Calculated properties

Compound, System, Theory, Remark, Result
"OH-terminated α-cristobalite SiO2(101), 4.9 single SiOH/nm²", "reaction O-VO(OiPr)2* + H2O → O-V(OH)2(OiPr)2* (addition across a double bond; following O-H* + VO(OiPr)3 → O-VO(OiPr)2* + iPrOH; the grafted V is bonded to one O of the surface), 1.63 nm² cell", RPBE//r2SCAN+rVV10, not checked against measurements, "precursor-state adsorption energy before reaction (negative = bound) -0.38 eV; overall reaction energy, from the separated reactants to the product 0.81 eV; reaction energy at the most stable site found, from separated reactants to product 0.93 eV"
"m-WO3(001), clean surface", "ligand transfer O* + SO2Cl2 → O-SO2Cl* + Cl*, which hands Cl to a top W atom (originally bonded to 5 O), 1.08 nm² cell", r2SCAN+rVV10, not checked against measurements, adsorption energy of the unreacted molecule (negative = exothermic) -0.82 eV; reaction energy ΔEr from the isolated reactants to the product -1.22 eV
"α-Al2O3(0001), chlorinated, 5.1 terminal Cl plus 5.1 bridging OH per nm²", "reaction O-H* + Zr(NMe2)4 → O-Zr(NMe2)3* + HNMe2 (first ligand exchange), 1.37 nm² cell", rev-vdW-DF2//r2SCAN+rVV10, not checked against measurements, "precursor-state adsorption energy before reaction (negative = bound) -1.04 eV; E(separated products, best site found) − E(separated reactants) -0.74 eV; reaction energy excluding product desorption (separated reactants to adsorbed products) 0.89 eV"
HfF4(100), "ligand transfer F* + Al(CH3)3 → CH3* + AlF(CH3)2, which hands CH3 to a top Hf atom (originally bonded to 6 F; already with 2 CH3 in place of as many F), 1.52 nm² cell", rev-vdW-DF2//r2SCAN+rVV10, not checked against measurements, "adsorption energy of the unreacted molecule (negative = exothermic) -1.07 eV; reaction energy from the separated reactants to the separated products, in the surface's lowest form found 0.96 eV"
chlorine-passivated Si(100)-2×1 surface with one chlorine atom on each dimer atom, "etch step (*Si)2(*SiCl)SiCl + Cl2(g) → (*Si)2SiCl2 + *SiCl2 (Cl2 breaking the Si-Si dimer bond; biaxially strained by -2%), 1.14 nm² cell", rev-vdW-DF2//r2SCAN+rVV10, not checked against measurements, adsorption energy of the pre-reaction complex (negative if exothermic) -0.18 eV; energy of the product state with respect to the non-interacting reactants -1.20 eV
hydrogen-terminated germanium (110) with one Ge-H bond per top-layer atom, "etch step F2(g) → F (on a further Ge) + F (on a further H), with the surface's Ge-Ge and Ge-H parted, which frees HF, with the surface's Ge-Ge formed (the first reaction of F2 near the Ge-Ge back bond of (*Ge)(*GeH)GeF2; once the site has reacted with 1 HF), 1.36 nm² cell", r2SCAN+rVV10, not checked against measurements, adsorption energy of the pre-reaction complex (negative if exothermic) -0.14 eV; energy of the product state with respect to the non-interacting reactants -5.52 eV
"hydroxylated In2O3 (bixbyite) (111), 3.4 bridging OH/nm^2", "reaction O-Sn(tBu)(NMe2)2* + H2O → O-Sn(tBu)(NMe2)(OH)* + HNMe2 (co-reactant's ligand exchange; following O-H* + Sn(tBu)(NMe2)3 → O-Sn(tBu)(NMe2)2* + HNMe2; the grafted Sn is bonded to one O of the surface), 1.78 nm² cell", RPBE//r2SCAN+rVV10, not checked against measurements, "precursor-state adsorption energy before reaction (negative = bound) -0.38 eV; reaction energy ΔE, separated reactants → separated products -0.75 eV; E(separated products, best site found) − E(separated reactants) -0.92 eV; reaction energy excluding product desorption (separated reactants to adsorbed products) 0.01 eV; desorption energy of the gaseous product -0.76 eV"
"W(110) + 0.5 ML O (3-fold hollows, 2×1)", "etch step *W + *OH + HBr(g) → *W-Br + H2O(g) (HBr turning OH into H2O; once the site has reacted with 1 HBr), 1.13 nm² cell", RPBE//r2SCAN+rVV10, not checked against measurements, adsorption energy of the unreacted molecule (negative = exothermic) -0.10 eV
β-Si3N4(0001) with 6.0 OH and 6.0 NH per nm², "etch step (*N)2(*NH)SiF + HF(g) → (*N)(*NH)SiF2 + *NH (HF breaking the Si-N back bond (to *N), with a neighbouring group of the surface as the proton's relay), 1.50 nm² cell", HSE06-D3(BJ)//r2SCAN+rVV10 with a CCSD(T) cluster correction, "not checked against measurements; the surface is metastable, as it has a lower form", adsorption energy of the pre-reaction complex (negative if exothermic) -0.51 eV; energy of the product state with respect to the non-interacting reactants 0.28 eV
(10-10) surface of AlN with one NH2 group on each outermost aluminum atom and one hydrogen atom on each outermost nitrogen atom, "reaction N-AlMeCl* + NH2 → N-AlMe(NH2)* + Cl (ligand's substitution by a radical; following N-H* + AlMe2Cl → N-AlMeCl* + CH4; the grafted Al is bonded to one N and one NH2 of the surface), 0.93 nm² cell", RPBE//r2SCAN+rVV10, not checked against measurements; no other adsorption site was searched, energy of adsorption of the unreacted species (exothermic taken as negative) -0.01 eV
a-InGaZnO4 slab with a surface OH concentration of 6.9 per nm², "reaction O-H* + Sn(tBu)(NMe2)3 → O-Sn(tBu)(NMe2)2* + HNMe2 (first ligand exchange), 1.16 nm² cell", rev-vdW-DF2//r2SCAN+rVV10, not checked against measurements; one patch of a glass that a learned potential made, "energy of adsorption of the unreacted species (exothermic taken as negative) -1.70 eV; overall reaction energy ΔE (isolated reactants → isolated products) -1.52 eV; reaction energy at the best site found, after byproduct desorption and relative to the separated reactants -1.99 eV; energy change on going from infinitely separated reactants to surface-bound products, before any desorb -2.08 eV; desorption energy of the gas-phase product 0.57 eV"
Si0.5Ge0.5(100)-2×1 with one F saturating the dangling bond of each dimer atom, "etch step (*Ge)(*Si)(*SiF)GeF + HF(g) → (*Ge)(*SiF)GeF2 + *SiH (HF breaking the Ge-Si back bond), at the Ge that starts bonded to F at 1.75, Si at 2.40, Si at 2.47 and Ge at 2.44 Å, whose 2.40 Å bond breaks, 1.22 nm² cell", rev-vdW-DF2//r2SCAN+rVV10, not checked against measurements; one random arrangement of the alloy, adsorption energy of the pre-reaction complex (negative if exothermic) -0.52 eV; energy of the product state with respect to the non-interacting reactants 0.03 eV
bare monoclinic HfO2(-111), "reaction H2S → SH* + H* (dissociative adsorption), 1.31 nm² cell", r2SCAN+rVV10, not checked against measurements, "energy of adsorption of the unreacted species (exothermic taken as negative) -0.93 eV; ΔE from reactants at infinite separation to product -1.35 eV; reaction energy from the separated reactants to the product, at the best site found -1.88 eV"
4H-SiC(000-1) with a single fluorine atom chemisorbed on each first-layer C atom, "etch step (*Si)3CF + HF(g) → (*Si)2CHF + *SiF (HF breaking the C-Si back bond), 0.98 nm² cell", HSE06-D3(BJ)//r2SCAN+rVV10, not checked against measurements; on the hexagonally stacked one of this polytype's two terraces, adsorption energy of the pre-reaction complex (negative if exothermic) -0.07 eV
clean β2(2×4) reconstruction of GaAs(001), "reaction PH2C(CH3)3(g) → PHC(CH3)3* + H* (dissociative adsorption) at the two atoms of one dimer (bare As and bare As), the dimer is a top one, 2.55 nm² cell", HSE06-D3(BJ)//r2SCAN+rVV10, not checked against measurements; the adsorbed state is at another site, precursor-state adsorption energy before reaction (negative = bound) -1.60 eV
Cl-covered GaN(0001) having three Cl atoms for each four uppermost Ga, "ligand transfer Cl* + Zn(C2H5)2 → C2H5* + ZnCl(C2H5), which hands C2H5 to a top Ga atom (originally bonded to 3 N and 2 Cl), 1.05 nm² cell", r2SCAN+rVV10, not checked against measurements; the polar slab has an unscreened field, adsorption energy of the unreacted molecule (negative = exothermic) -0.63 eV; E(adsorbed products) − E(separated reactants) -0.76 eV